First-principles data

Q: What does HSE06 give for zinc-blende SiGe?
A: The calculated VBM–CBM gap is 1.19 eV.
When Si0.5Ge0.5 (alloy, amorphous) is measured, the optical gap is 1.45 eV (film, hydrogenated a-Si,Ge:H, about 50 at.% Ge, glow discharge, Tauc plot).

Task: estimate the MACE-MPA-0+D3(BJ) (machine-learned potential) result for Mo3WS8 in Imm2.
Answer: compression modulus 74 GPa

Q: What does GFN1-xTB (tight binding) give for Mo1 S4 Zr1 in P6̄m2 (remark: doubtful: it relaxed to a cell whose proportions differ from the given one's by over 8%)?
A: The second-order elastic constant C33 is 75.91 GPa and the second-order elastic constant C44 is 7.30 GPa.

Q: What does PBEsol give for cubic K3Sb in Fm-3m (on the lattice of K3Bi)?
A: The lowest zone-center optical phonon frequency (negative if imaginary) is 52.17 cm-1.

Task: estimate the PBE+D3(BJ) result for 2H β-GaSe (pressure: 0.5 GPa).
Answer: relative volume variation -1.667 %

Task: estimate the rev-vdW-DF2 result for GeF2 in P212121 (-4.5% biaxial strain in the (100) plane).
Answer: d_max from F to its first coordination shell 1.916 angstrom and relative change in the (100) interplanar spacing 8.940 %

Task: estimate the r2SCAN result for O2 Si1 in P6₂22.
Answer: me* 0.52 mₑ
Experimentally, O2 Si1 (amorphous) has an electron mass of 0.5 m_e (film, tunnelling effective mass, thermally grown thin oxide, Fowler-Nordheim tunnelling).

Q: What does PBEsol give for Hf1 Mo4 N6 Zr1 in C2/m (at the lattice parameters of HfZrTi₄N₆)?
A: The D(E) averaged from about 0.4 eV below to about 0.4 eV above EF is 0.508 states/eV per atom.

Task: estimate the PBE result for Hf1 O6 Sr2 Ti1 in Pmm2 (remark: doubtful: it includes the strain energy of another functional's geometry).
Answer: formation energy from the elements -3.18 eV/atom

Task: estimate the PBEsol result for Ba2 O6 Sc1 Ta1 in P4/mmm (at the lattice parameters of Ba₂AlTaO₆) (remark: without LO-TO splitting).
Answer: highest Γ-point phonon frequency 861 cm-1

Q: What does SevenNet-l3i5 (machine-learned potential) give for β-brass (CuZn) ((110) plane strained biaxially by -2.4%)?
A: The elastic strain energy is 7.648 meV atom⁻¹ and the mean in-plane stress (negative in compression) is -4.216 GPa.

Task: estimate the r²SCAN+D3(BJ) result for WMoS2Te2 in Cm (+0.75% biaxial strain in the (100) plane).
Answer: d_max from W to its first coordination shell 2.389 angstrom and relative change in the (100) interplanar spacing -0.520 %